crystal; space group; case; functional; result
ThCs5Se4; C2/m, No. 12; -; HSE06; computed band gap 0.0 eV
PtYSr2O6; Fm-3m, No. 225; -; r2SCAN; "electrons per atom (filled shells, Y 4d) 1.4; band centre from the Fermi level (filled shells, Y 4d) -3.25 eV; electrons per atom (filled shells, Pt 5d) 7.2; band centre from the Fermi level (filled shells, Pt 5d) -4.59 eV; electrons per atom (filled shells, O 2p) 5.0; band centre from the Fermi level (filled shells, O 2p) -2.72 eV"
Au5MgGe; P4/mmm, No. 123; -; r2SCAN; states at Fermi level with spin-orbit coupling 0.35 per eV per atom
Fe5VZr2B2; P4/mbm, No. 127; -; r2SCAN; "quadrupole coupling size (V) 1.49 MHz; highest NQR line (V) 0.319 MHz; field gradient Vzz (B) -0.13 ×10²¹ V/m²; field gradient's asymmetry (B) 0.86; quadrupole coupling size (B) 0.130 MHz; highest NQR line (B) 0.072 MHz"
PdTeCl2; P-1, No. 2; -; r2SCAN+rVV10; electron effective mass 0.70 m_e
HfZr3Ir2; Pmc21; -; r2SCAN; computed band gap with spin-orbit coupling 0.00 eV
Zn3(PO4)2·H2O; P21/c, No. 14; -; r2SCAN; electron effective mass 0.46 m_e
CsRbFeCl4; P-1; -; r2SCAN+U+rVV10; "mean Bader basin volume (Cs) 38.5 Å³; mean Bader basin volume (Rb) 27.3 Å³; mean Bader basin volume (Fe) 13.1 Å³; mean Bader basin volume (Cl) 34.4 Å³"
CdPtPd2; Cmmm, No. 65; -; r2SCAN; formation energy -0.3 eV/atom
WBaF6; C2/m, No. 12; -; r2SCAN+U; "nearest neighbours (W–F) 1.95 Å; nearest neighbours (Ba–F) 2.74 Å"
PuRbI6; C2/m, No. 12; -; r2SCAN+rVV10; magnetic moment 0.0 μB/atom
InAu4Sb; Cm, No. 8; 121Sb Mössbauer effect; r2SCAN; "isomer shift against InSb (Sb) -1.76 mm/s; quadrupole coupling (Sb) 3.61 mm/s; field gradient Vzz (Sb) -8.23 ×10²¹ V/m²; field gradient's asymmetry (Sb) 0.67"
C15H14CuIN6O2; P-1, No. 2; -; r2SCAN+SOC; "valence spin splitting 0.00 meV; valence spin splitting coefficient α 0.00 eV Å; conduction spin splitting 0.00 meV; conduction spin splitting coefficient α 0.00 eV Å"
Fe10O9F11; P1, No. 1; -; r2SCAN+U; volume 11 Å³/atom
Co2ErSi2; I4/mmm, No. 139; -; r2SCAN; "states at the Fermi level per eV per atom of its element (Er 5d) 0.43; states at the Fermi level per eV per atom of its element (Co 3d) 0.54; states at the Fermi level per eV per atom of its element (Si 3p) 0.17"
Zn5Co2Hf4; P2/m, No. 10; -; r2SCAN; resistivity times mean free path along worst axis 26.9 ×10⁻¹⁶ Ω m²